First-principles data

When an isolated 2.95 nm thick (001) slab of NbAs (niobium arsenide) [I4₁md] (20 atomic layers, unlike faces with the top one Nb-terminated, with 8.3 F atoms/nm² adsorbed in an ordered layer on the top face, 300 K, current along the less conductive in-plane <100> axis, by projection on atomic spheres) is calculated with DFT (r2SCAN), the share of the ballistic conductance (layer 18 from the top, As) is 2.1 %, the share of the ballistic conductance (layer 19 from the top, Nb) is 12.6 % and the share of the ballistic conductance (layer 20 from the top, As) is 11.4 %.